DFT results

r2SCAN+rVV10 run on hydroxylated α-Al2O3(1-102), with 4.1 terminal OH and 4.1 bridging OH per nm², after adsorbing 6.6 HF per nm², 1.22 nm² slab cell (remark: a rebuilt layer, which a real surface needn't reach; from a provisional projection; the starting surface has a lower form) finished: mean ICOHP of the intact Al–O back bonds before modification, for surface Al bonded to 1 F of the added atoms = -4.85 eV, mean ICOHP of remaining aluminum–oxygen back bonds after the modification at surface Al attached to 1 added F = -4.61 eV
r2SCAN+rVV10 run on surface formed by adsorbing HBr on bare rutile GeO2(110) at an areal density of 2.8 nm⁻², 1.07 nm² slab cell (remark: from a provisional projection; sensitive to the slab's thickness) finished: mean ICOHP of the intact Ge–O back bonds before modification, for surface Ge bonded to 1 Br of the added atoms = -6.25 eV, mean ICOHP of remaining germanium–oxygen back bonds after the modification at surface Ge attached to 1 added Br = -5.24 eV